Computed values

Calculations on the first intermediate in the aqueous cleavage of the Si-O bond of SiF3-OSiH3 (a cluster model of SiO2) by H3PO4 with H3O⁺ (3 further explicit waters, etchant at 1 mol/L, its parts already together, associative path; at this point: adduct) with B3LYP-D4/C-PCM yield a r(Si–O_leaving) of 1.664 Å.
With B3LYP-D4/C-PCM, we obtain for the second intermediate in the aqueous cleavage of the Si-O bond of Si(OSiH3)2F-OSiH3 (a cluster model of SiO2) by HF with acetic acid (3 further explicit waters, etchant at 1 mol/L, its parts already together, associative path; at this point: adduct) a r(Si–O_leaving) of 1.903 Å.
Calculations on the second transition state in the aqueous cleavage of the Si-O bond of Si(OH)3-OGe(OH)3 (a cluster model of SiGe's oxide) by acid hydrolysis with H3O⁺ (3 further explicit waters, etchant at 1 mol/L, associative path; at this point: H transfer) with B3LYP-D4/C-PCM yield a r(Si–O_leaving) of 1.925 Å and an imag. freq. (abs. value) of 494 cm-1.
Calculations on the third transition state in the aqueous cleavage of the Si-O bond of Si(OH)F2-OSi(OH)3 (a cluster model of SiO2) by acid hydrolysis with H3O⁺ (3 further explicit waters, etchant at 1 mol/L, associative path; at this point: H transfer) with B3LYP-D4/C-PCM yield a r(Si–O_leaving) of 1.934 Å and an imag. freq. (abs. value) of 305 cm-1.
With B3LYP-D4/C-PCM, we obtain for the third intermediate in the aqueous cleavage of the Si-O bond of Si(OSiH3)F2-OSiH3 (a cluster model of SiO2) by water (helped by HF) (3 further explicit waters, etchant at 1 mol/L, associative path; at this point: adduct) a r(Si–O_leaving) of 1.645 Å.
With B3LYP-D4/C-PCM, we obtain for the intermediate in the aqueous cleavage of the Si-O bond of Si(CH3)2-O in the ring Si(CH3)2O(SiH2O)2 (a cluster model of a low-k organosilicate) by F⁻ (3 further explicit waters, etchant at 1 mol/L, associative path; at this point: adduct) a r(Si–O_leaving) of 1.688 Å, a Si-F bond length (entering group) of 2.009 Å and an angle subtended at the central atom by the added group and the leaving group of 82 degrees.
With B3LYP-D4/C-PCM, we obtain for the first intermediate in the aqueous cleavage of the Si-O bond of SiF2-O in the ring SiF2O(SiH2O)4 (a cluster model of SiO2) by acid hydrolysis with H3O⁺ (3 further explicit waters, etchant at 1 mol/L, associative path; at this point: adduct) a r(Si–O_leaving) of 1.660 Å.
With B3LYP-D4/C-PCM, we obtain for the intermediate in the aqueous cleavage of the Si-O bond of Si(OSiH3)2(CH3)-OSiH3 (a cluster model of a low-k organosilicate) by F⁻ with NH4⁺ (3 further explicit waters, etchant at 1 mol/L, its parts already together, associative path; at this point: adduct) a r(Si–O_leaving) of 1.690 Å, a Si-F bond length (entering group) of 1.852 Å and an angle subtended at the central atom by the added group and the leaving group of 87 degrees.
With B3LYP-D4/C-PCM, we obtain for the second intermediate in the aqueous cleavage of the Si-O bond of Si(OH)3-OTi(OH)3 (a cluster model of a silicate of Ti) by water (helped by H3PO4) (3 further explicit waters, etchant at 1 mol/L, associative path; at this point: adduct) a r(Si–O_leaving) of 1.839 Å.
Calculations on the intermediate in the aqueous cleavage of the Si-O bond of Si(OH)-O at a corner of the cage Si4O6, whose other corners bear H (a cluster model of SiO2) by OH⁻ (3 further explicit waters, etchant at 1 mol/L, associative path; at this point: adduct) with B3LYP-D4/C-PCM yield a r(Si–O_leaving) of 1.729 Å.
With ωB97X-D3(BJ), we obtain for an intermediate of the gas-phase reaction Hf(CH3O)(MeCp)2(CH3) + cyclo[OSiH2OSiH2] → Hf(OSiH2OSiH2OCH3)(MeCp)2(CH3) (singlet, with both the old and the new bonds; second reactant: a molecular model of a siloxane ring of two Si; surface modeled: silica) a Si–O distance (bond formed in the reaction) of 1.82 Å and a Mayer bond order for the silicon–oxygen bond established in the course of the reaction of 0.66.
With B3LYP-D4/C-PCM, we obtain for the second transition state in the aqueous cleavage of the Si-O bond of Si(OSiH3)2F-OSiH3 (a cluster model of SiO2) by water (helped by H2SO4) (3 further explicit waters, etchant at 1 mol/L, its parts already together, associative path; at this point: 2 H transfers) a r(Si–O_leaving) of 1.828 Å and an imag. freq. (abs. value) of 531 cm-1.
With B3LYP-D4/C-PCM, we obtain for the first transition state in the aqueous cleavage of the Si-O bond of SiH3-OH by F⁻ (3 further explicit waters, etchant at 1 mol/L, associative path; at this point: Si-F forms) a r(Si–O_leaving) of 1.669 Å, an imag. freq. (abs. value) of 90 cm-1, a forming Si–F bond distance of 2.220 Å and an angle between the forming bond and the leaving-group bond of 85 degrees.
With B3LYP-D4/C-PCM, we obtain for the second transition state in the aqueous cleavage of the Si-O bond of Si(CH3)(OH)2-OSiH3 (a cluster model of a low-k organosilicate) by NH2O⁻ (3 further explicit waters, etchant at 1 mol/L, associative path; at this point: Si-O breaks) a r(Si–O_leaving) of 2.331 Å and an imag. freq. (abs. value) of 164 cm-1.
With ωB97X-D3(BJ), we obtain for the gas-phase reaction Si(CH3)3(OCH3) + Si(OCH3)(OSiH3)3 → Si(CH3)3(OSi(OSiH3)3) + CH3OCH3 (second reactant: a molecular model of a methoxy group; surface modeled: silica) a newly formed Si–O bond distance in product 1 of 1.66 Å, a Si–O Mayer bond order in the first product (new bond) of 1.03, a Hirshfeld charge of the reaction-site Si atom in the first product of 0.46 e, a new C–O bond length in the second product of 1.41 Å, a Mayer bond index for the C-O bond formed in the second product of 0.94 and a Hirshfeld charge of the reaction-site C atom in the second product of -0.04 e.
Calculations on the intermediate in the aqueous cleavage of the Si-O bond of Si(OSiH3)(OH)2-OSiH3 (a cluster model of SiO2) by HF (no further explicit waters, etchant at 1 mol/L, associative path; at this point: adduct) with B3LYP-D4/C-PCM yield a r(Si–O_leaving) of 1.637 Å, a Si-F bond length (entering group) of 1.682 Å and an angle subtended at the central atom by the added group and the leaving group of 97 degrees.
Calculations on the second intermediate in the aqueous cleavage of the Si-O bond of Si(OH)2F-OSi(OH)3 (a cluster model of SiO2) by HF with acetic acid (3 further explicit waters, etchant at 1 mol/L, its parts already together, associative path; at this point: adduct) with B3LYP-D4/C-PCM yield a r(Si–O_leaving) of 1.901 Å.
Calculations on the first transition state in the aqueous cleavage of the Si-O bond of Si(OSiH3)2(NH2)-OSiH3 (a cluster model of silicon oxynitride) by water (3 further explicit waters, in pure water, associative path; at this point: Si-O forms and 3 H transfers) with B3LYP-D4/C-PCM yield a r(Si–O_leaving) of 1.760 Å, an imag. freq. (abs. value) of 676 cm-1, a forming Si–O bond distance of 1.820 Å and an angle between the forming bond and the leaving-group bond of 177 degrees.
With B3LYP-D4/C-PCM, we obtain for the third intermediate in the aqueous cleavage of the Si-O bond of Si(OSiH3)2(OCH3)-OSiH3 (a cluster model of SiO2) by water (helped by H3PO4) (3 further explicit waters, etchant at 1 mol/L, associative path; at this point: adduct) a r(Si–O_leaving) of 1.728 Å.
Calculations on the second intermediate in the aqueous cleavage of the Si-O bond of Si(OH)3-OAl(OH)2(H2O) (a cluster model of a silicate of Al) by acid hydrolysis with H3O⁺ (3 further explicit waters, etchant at 1 mol/L, associative path; at this point: adduct) with B3LYP-D4/C-PCM yield a r(Si–O_leaving) of 1.943 Å.
Calculations on the third transition state in the aqueous cleavage of the Si-O bond of SiF3-OSi(CH3)3 (a cluster model of a silylated oxide or low-k film) by water (3 further explicit waters, in pure water, associative path; at this point: H transfer) with B3LYP-D4/C-PCM yield a r(Si–O_leaving) of 1.777 Å and an imag. freq. (abs. value) of 529 cm-1.
Calculations on the intermediate in the aqueous cleavage of the Si-O bond of SiH(SiH3)2-OH (a cluster model of silicon) by HF with H3O⁺ (3 further explicit waters, etchant at 1 mol/L, its parts already together, associative path; at this point: adduct) with B3LYP-D4/C-PCM yield a r(Si–O_leaving) of 2.439 Å, a Si-F bond length (entering group) of 1.703 Å and an angle subtended at the central atom by the added group and the leaving group of 175 degrees.
With B3LYP-D4/C-PCM, we obtain for the third transition state in the aqueous cleavage of the Si-O bond of SiF3-OB(OH)2 (a cluster model of borosilicate glass) by F⁻ (3 further explicit waters, etchant at 1 mol/L, associative path; at this point: 3 H transfers) a r(Si–O_leaving) of 1.824 Å and an imag. freq. (abs. value) of 598 cm-1.
Calculations on the third intermediate in the aqueous cleavage of the Si-O bond of Si(OSiH3)2F-OSiH3 (a cluster model of SiO2) by F⁻ with NH4⁺ (3 further explicit waters, etchant at 1 mol/L, its parts already together, associative path; at this point: adduct) with B3LYP-D4/C-PCM yield a r(Si–O_leaving) of 1.753 Å.